Computed values

Task: estimate the DFT code (r²SCAN) result for a germanium (111) surface strained by −2% with hydrogen on two thirds of its sites and SH on the rest.
Answer: ionization potential (IP) 4.56 eV and electron affinity (E<sub>vac</sub> − E<sub>C</sub>) 4.23 eV

Task: estimate the VASP (HSE06) result for the silicon (111) surface strained by +0.7% with hydrogen on two-thirds of its sites and iodine on the rest.
Answer: ionization potential (IP) 5.37 eV and electron affinity (E<sub>vac</sub> − E<sub>C</sub>) 4.25 eV

Q: What does HSE06 give for Cl/NC-modified Si(111) (θ_Cl = 2/3, θ_NC = 1/3)?
A: The ionization potential (IP) is 7.18 eV and the electron affinity (E<sub>vac</sub> − E<sub>C</sub>) is 6.06 eV.

Q: What does VASP (HSE06) give for the silicon face of cubic (3C) SiC(111) strained by −0.5% with fluorine on two thirds of the sites and OH on the rest?
A: The ionization potential (IP) is 7.73 eV.

Q: What does VASP (HSE06) give for ⅔ OH + ⅓ H on Si(111) at −1.7% strain?
A: The ionization potential (IP) is 4.74 eV and the electron affinity (E<sub>vac</sub> − E<sub>C</sub>) is 3.74 eV.

Task: estimate the HSE06 result for Si-face 3C-SiC(111) terminated with 2/3 F and 1/3 Cl under +1.7% strain.
Answer: ionization potential (IP) 8.20 eV

Q: What does our DFT code (r²SCAN) give for Ge(111) with mixed Br/OH/Sb termination (1/3 ML each) under +2.5% strain?
A: The ionization potential (IP) is 5.47 eV and the electron affinity (E<sub>vac</sub> − E<sub>C</sub>) is 5.47 eV.

Q: What does HSE06 give for ⅔ F + ⅓ H on diamond (111) at −2% strain?
A: The ionization potential (IP) is 7.18 eV and the electron affinity (E<sub>vac</sub> − E<sub>C</sub>) is 1.85 eV.

Task: estimate the DFT code (r²SCAN) result for the 3C-SiC(111) C face with a mixed CN/As (2:1) termination.
Answer: ionization potential (IP) 10.1 eV and electron affinity (E<sub>vac</sub> − E<sub>C</sub>) 8.42 eV

Q: What does HSE06 give for the (111) face of diamond with SH groups on one third of the sites and hydrogen on the rest?
A: The ionization potential (IP) is 5.09 eV.

Task: estimate the DFT code (r²SCAN) result for a 2:1 mixed OH/NC monolayer on Si(111).
Answer: ionization potential (IP) 5.88 eV and electron affinity (E<sub>vac</sub> − E<sub>C</sub>) 5.12 eV

Q: What does VASP (HSE06) give for CN on the C face of 3C-SiC(111) at +1% strain?
A: The ionization potential (IP) is 11.9 eV and the electron affinity (E<sub>vac</sub> − E<sub>C</sub>) is 9.74 eV.

Task: estimate the DFT code (r²SCAN) result for the (111) silicon face of cubic SiC strained by −0.5% and functionalized with one-third of a monolayer each of bromine, hydrogen and OLi groups.
Answer: ionization potential (IP) 4.63 eV

Q: What does HSE06 give for CN/Ge(111) under +0.7% strain?
A: The ionization potential (IP) is 9.02 eV and the electron affinity (E<sub>vac</sub> − E<sub>C</sub>) is 8.47 eV.

Q: What does our DFT code (r²SCAN) give for diamond (111) terminated with 2/3 H and 1/3 OH under −1.5% strain?
A: The ionization potential (IP) is 3.82 eV and the electron affinity (E<sub>vac</sub> − E<sub>C</sub>) is -0.582 eV.

Task: estimate the VASP (HSE06) result for an equimolar monolayer of CH<sub>3</sub>, fluorine and hydrogen on the silicon (111) surface under a strain of −3%.
Answer: ionization potential (IP) 4.83 eV and electron affinity (E<sub>vac</sub> − E<sub>C</sub>) 4.03 eV

Q: What does VASP (HSE06) give for Ge(111) terminated with 2/3 H and 1/3 I?
A: The ionization potential (IP) is 5.12 eV and the electron affinity (E<sub>vac</sub> − E<sub>C</sub>) is 4.37 eV.